DFT results

- orthorhombic BaTiO₃(010) on top of orthorhombic ThS₂(011): r²SCAN+rVV10 with HSE06 band edges valence offset (film less substrate) -2.17 eV, conduction offset (film less substrate) -0.31 eV
- rutile IrO₂(100)/orthorhombic Pt₂Ge₃(100): r²SCAN+rVV10 work of separation 2.60 J/m², shortest distance across 1.81 Å, contact potential 1.26 eV